Calculations on a neutral Co-on-Ni antisite in NiCo2Te4 [I41/amd] (28-atom cell, from the pure elements) with r²SCAN yield a formation energy of 0.87 eV.

Calculations on a neutral Pt monovacancy (site 4 of 5) in tetragonal VPt₁₄Ni [P4/mmm] (supercell size: 32 atoms, reference: pure elements) with r²SCAN (remark: doubtful) yield a formation energy of 1.05 eV.